Calculated properties

Within MS2, HfZrB4 (hafnium zirconium boride) [#47] (1/1 SL) (remark: doubtful: it includes the strain energy of another functional's geometry) is found to have a heat of formation of -1.03 eV/atom.
Within vdW-DF-C09, CsScSe2 (cesium scandium selenide) [#166] is found to have a heat of formation of -1.81 eV/atom.
the Ta-W compound TaW [#25] was studied in LDA, where its heat of formation equals 0.08 eV/atom.
the Fe-Pt compound Fe5Pt [#65] was studied in rVV10 (remark: doubtful: it includes the strain energy of another functional's geometry), where its heat of formation equals -0.01 eV/atom.
Within PBEsol, Cd4 Hg1 S2 Se3 [#160] is found to have a heat of formation of -0.52 eV/atom.
As4 B2 Ga1 In1 [#38] was studied in PBEsol, where its heat of formation equals 0.12 eV/atom.
NbV2C2 [R-3m] was studied in PET-OMAD-S (machine-learned potential), where its heat of formation equals -0.55 eV/atom.
Within HSE06, PtNi2Co3 [P4/mmm] (remark: doubtful: it relaxed to a cell whose proportions differ from the given one's by over 8%) is found to have a heat of formation of -0.22 eV/atom.
Au1 In3 Sb2 Te2 [#115] was studied in optB86b-vdW, where its heat of formation equals -0.09 eV/atom.
HfV2O7 [Pa-3] was studied in PBEsol, where its heat of formation equals -2.75 eV/atom.
Within r²SCAN, LaCoSi2 (lanthanum cobalt silicide) [#63] is found to have a heat of formation of -0.71 eV/atom.
Fr6O2IBr [P-6m2] was studied in r²SCAN, where its heat of formation equals -1.46 eV/atom.
MoNbRuCu [P2/m] was studied in MACE-MPA-0 (machine-learned potential), where its heat of formation equals 0.05 eV/atom.
Within PBEsol, the Zr-Pd-Ga compound ZrPd2Ga [#194] is found to have a heat of formation of -0.78 eV/atom.
Within r²SCAN, Hf3ZrS8 (hafnium zirconium sulfide) [#10] is found to have a heat of formation of -1.73 eV/atom.
Within LDA, CuInCl4 (copper indium chloride) [#82] is found to have a heat of formation of -1.01 eV/atom.